Simulation summary

formula & symmetry & theory & result \\
\hline
Sr$_2$Cu$_3$InGe$_4$ & P-4m2 & DFT (r2SCAN) & Drude plasma energy ħΩ_p 4.16 eV; root mean square (RMS) electron velocity on the Fermi surface 6.95 ×10⁵ m/s; product of resistivity and mean free path 21.0 ×10⁻¹⁶ Ω m²; plasma frequency along the direction where it is lowest 2.67 eV; maximum plasma frequency 4.73 eV; resistivity–mean free path product along the best axis 17.0 ×10⁻¹⁶ Ω m² \\
Y$_2$RuIn & P4/mmm & DFT (r2SCAN) & Drude plasma energy ħΩ_p 4.37 eV; root mean square (RMS) electron velocity on the Fermi surface 6.53 ×10⁵ m/s; product of resistivity and mean free path 17.4 ×10⁻¹⁶ Ω m²; plasma frequency along the direction where it is lowest 3.93 eV; maximum plasma frequency 5.13 eV; resistivity–mean free path product along the best axis 12.8 ×10⁻¹⁶ Ω m² \\
CaPtSi$_3$ & I4mm & DFT (r2SCAN) & Drude plasma energy ħΩ_p 4.77 eV; root mean square (RMS) electron velocity on the Fermi surface 7.46 ×10⁵ m/s; product of resistivity and mean free path 17.0 ×10⁻¹⁶ Ω m²; plasma frequency along the direction where it is lowest 4.26 eV; maximum plasma frequency 5.01 eV; resistivity–mean free path product along the best axis 16.0 ×10⁻¹⁶ Ω m² \\
SrMgCu & C2/m & DFT (r2SCAN) & Drude plasma energy ħΩ_p 4.05 eV; root mean square (RMS) electron velocity on the Fermi surface 5.15 ×10⁵ m/s; product of resistivity and mean free path 17.1 ×10⁻¹⁶ Ω m²; plasma frequency along the direction where it is lowest 3.14 eV; maximum plasma frequency 4.70 eV; resistivity–mean free path product along the best axis 13.2 ×10⁻¹⁶ Ω m² \\
Cr$_2$N & P2/c & DFT (r2SCAN) & Drude plasma energy ħΩ_p 1.07 eV; root mean square (RMS) electron velocity on the Fermi surface 2.24 ×10⁵ m/s; product of resistivity and mean free path 102 ×10⁻¹⁶ Ω m²; plasma frequency along the direction where it is lowest 0.59 eV; maximum plasma frequency 1.34 eV; resistivity–mean free path product along the best axis 72.9 ×10⁻¹⁶ Ω m² \\
CuGa$_2$Al & P2$_1$/m & DFT (r2SCAN) & Drude plasma energy ħΩ_p 7.94 eV; root mean square (RMS) electron velocity on the Fermi surface 12.0 ×10⁵ m/s; product of resistivity and mean free path 9.94 ×10⁻¹⁶ Ω m²; plasma frequency along the direction where it is lowest 5.73 eV; maximum plasma frequency 9.06 eV; resistivity–mean free path product along the best axis 8.02 ×10⁻¹⁶ Ω m² \\
Co$_2$RhIr & I-4m2 & DFT (r2SCAN) & Drude plasma energy ħΩ_p 5.02 eV; root mean square (RMS) electron velocity on the Fermi surface 3.29 ×10⁵ m/s; product of resistivity and mean free path 7.53 ×10⁻¹⁶ Ω m²; plasma frequency along the direction where it is lowest 4.92 eV; maximum plasma frequency 5.07 eV; resistivity–mean free path product along the best axis 7.52 ×10⁻¹⁶ Ω m² \\
Nb$_2$Rh$_2$Pd & C2/m & DFT (r2SCAN) & Drude plasma energy ħΩ_p 4.52 eV; root mean square (RMS) electron velocity on the Fermi surface 3.88 ×10⁵ m/s; product of resistivity and mean free path 10.1 ×10⁻¹⁶ Ω m²; plasma frequency along the direction where it is lowest 4.25 eV; maximum plasma frequency 4.80 eV; resistivity–mean free path product along the best axis 8.91 ×10⁻¹⁶ Ω m² \\
BaCu$_2$CoSe$_4$ & Ama2 & DFT (r2SCAN) & Drude plasma energy ħΩ_p 1.67 eV; root mean square (RMS) electron velocity on the Fermi surface 2.12 ×10⁵ m/s; product of resistivity and mean free path 40.4 ×10⁻¹⁶ Ω m²; plasma frequency along the direction where it is lowest 1.60 eV; maximum plasma frequency 1.78 eV; resistivity–mean free path product along the best axis 38.1 ×10⁻¹⁶ Ω m² \\
Fe$_4$Ni$_5$Rh$_4$ & I4/m & DFT (r2SCAN) & Drude plasma energy ħΩ_p 4.08 eV; root mean square (RMS) electron velocity on the Fermi surface 4.04 ×10⁵ m/s; product of resistivity and mean free path 14.5 ×10⁻¹⁶ Ω m²; degree of transport spin polarisation 62 % \\
Sc$_5$Cu & C2/m & DFT (r2SCAN) & Drude plasma energy ħΩ_p 2.35 eV; root mean square (RMS) electron velocity on the Fermi surface 2.21 ×10⁵ m/s; product of resistivity and mean free path 21.2 ×10⁻¹⁶ Ω m²; plasma frequency along the direction where it is lowest 2.00 eV; maximum plasma frequency 2.79 eV; resistivity–mean free path product along the best axis 15.7 ×10⁻¹⁶ Ω m² \\
HfTaNb$_3$ & Cmcm & DFT (r2SCAN) & Drude plasma energy ħΩ_p 6.05 eV; root mean square (RMS) electron velocity on the Fermi surface 4.24 ×10⁵ m/s; product of resistivity and mean free path 6.07 ×10⁻¹⁶ Ω m²; plasma frequency along the direction where it is lowest 4.67 eV; maximum plasma frequency 6.67 eV; resistivity–mean free path product along the best axis 5.06 ×10⁻¹⁶ Ω m² \\
Pd5ZnAl2 & I4/mmm & DFT (r2SCAN) & Drude plasma energy ħΩ_p 6.18 eV; root mean square (RMS) electron velocity on the Fermi surface 7.93 ×10⁵ m/s; product of resistivity and mean free path 10.8 ×10⁻¹⁶ Ω m²; plasma frequency along the direction where it is lowest 5.61 eV; maximum plasma frequency 7.17 eV; resistivity–mean free path product along the best axis 8.40 ×10⁻¹⁶ Ω m² \\
La$_2$Pd$_3$Cu & Pmm2 & DFT (r2SCAN) & Drude plasma energy ħΩ_p 3.47 eV; root mean square (RMS) electron velocity on the Fermi surface 4.88 ×10⁵ m/s; product of resistivity and mean free path 21.0 ×10⁻¹⁶ Ω m²; plasma frequency along the direction where it is lowest 3.18 eV; maximum plasma frequency 3.70 eV; resistivity–mean free path product along the best axis 18.1 ×10⁻¹⁶ Ω m² \\
Ru$_4$ZnP$_2$ & Pnma & DFT (r2SCAN) & Drude plasma energy ħΩ_p 0.87 eV; root mean square (RMS) electron velocity on the Fermi surface 1.75 ×10⁵ m/s; product of resistivity and mean free path 135 ×10⁻¹⁶ Ω m²; plasma frequency along the direction where it is lowest 0.68 eV; maximum plasma frequency 1.15 eV; resistivity–mean free path product along the best axis 78.6 ×10⁻¹⁶ Ω m² \\
La3Ir3Zn2 & Cmcm & DFT (r2SCAN) & Drude plasma energy ħΩ_p 2.66 eV; root mean square (RMS) electron velocity on the Fermi surface 3.35 ×10⁵ m/s; product of resistivity and mean free path 24.6 ×10⁻¹⁶ Ω m²; plasma frequency along the direction where it is lowest 2.33 eV; maximum plasma frequency 3.20 eV; resistivity–mean free path product along the best axis 17.2 ×10⁻¹⁶ Ω m² \\
Au$_2$GaAl$_6$ & Immm & DFT (r2SCAN) & Drude plasma energy ħΩ_p 4.82 eV; root mean square (RMS) electron velocity on the Fermi surface 9.47 ×10⁵ m/s; product of resistivity and mean free path 21.9 ×10⁻¹⁶ Ω m²; plasma frequency along the direction where it is lowest 4.70 eV; maximum plasma frequency 5.03 eV; resistivity–mean free path product along the best axis 20.6 ×10⁻¹⁶ Ω m² \\
Ca$_2$IrB$_{10}$ & Pbam & DFT (r2SCAN) & Drude plasma energy ħΩ_p 2.97 eV; root mean square (RMS) electron velocity on the Fermi surface 4.63 ×10⁵ m/s; product of resistivity and mean free path 27.9 ×10⁻¹⁶ Ω m²; plasma frequency along the direction where it is lowest 2.32 eV; maximum plasma frequency 3.88 eV; resistivity–mean free path product along the best axis 17.2 ×10⁻¹⁶ Ω m² \\
Y$_4$CuAl$_{12}$ & Im-3m & DFT (r2SCAN) & Drude plasma energy ħΩ_p 3.71 eV; root mean square (RMS) electron velocity on the Fermi surface 5.84 ×10⁵ m/s; product of resistivity and mean free path 22.1 ×10⁻¹⁶ Ω m² \\
Y$_3$Zn$_2$Ge$_4$ & C2/m & DFT (r2SCAN) & Drude plasma energy ħΩ_p 2.87 eV; root mean square (RMS) electron velocity on the Fermi surface 4.13 ×10⁵ m/s; product of resistivity and mean free path 27.5 ×10⁻¹⁶ Ω m²; plasma frequency along the direction where it is lowest 2.15 eV; maximum plasma frequency 3.28 eV; resistivity–mean free path product along the best axis 20.9 ×10⁻¹⁶ Ω m² \\
Fe$_7$Co$_2$ & P-3m1 & DFT (r2SCAN) & Drude plasma energy ħΩ_p 5.83 eV; root mean square (RMS) electron velocity on the Fermi surface 6.79 ×10⁵ m/s; product of resistivity and mean free path 11.5 ×10⁻¹⁶ Ω m²; plasma frequency along the direction where it is lowest 5.80 eV; maximum plasma frequency 5.84 eV; resistivity–mean free path product along the best axis 11.1 ×10⁻¹⁶ Ω m² \\
Ca3Cu4Sn4 & C2/m & DFT (r2SCAN) & Drude plasma energy ħΩ_p 4.25 eV; root mean square (RMS) electron velocity on the Fermi surface 5.92 ×10⁵ m/s; product of resistivity and mean free path 17.0 ×10⁻¹⁶ Ω m²; plasma frequency along the direction where it is lowest 3.18 eV; maximum plasma frequency 5.08 eV; resistivity–mean free path product along the best axis 11.9 ×10⁻¹⁶ Ω m² \\
Fe2Pd8Pt & C2/m & DFT (r2SCAN) & Drude plasma energy ħΩ_p 4.36 eV; root mean square (RMS) electron velocity on the Fermi surface 4.20 ×10⁵ m/s; product of resistivity and mean free path 14.3 ×10⁻¹⁶ Ω m²; plasma frequency along the direction where it is lowest 3.93 eV; maximum plasma frequency 4.74 eV; resistivity–mean free path product along the best axis 12.8 ×10⁻¹⁶ Ω m² \\
BaAuF & Cmcm & r²SCAN+rVV10 & Drude plasma energy ħΩ_p 0.48 eV; root mean square (RMS) electron velocity on the Fermi surface 2.10 ×10⁵ m/s; product of resistivity and mean free path 481 ×10⁻¹⁶ Ω m²; plasma frequency along the direction where it is lowest 0.30 eV; maximum plasma frequency 0.58 eV; resistivity–mean free path product along the best axis 360 ×10⁻¹⁶ Ω m² \\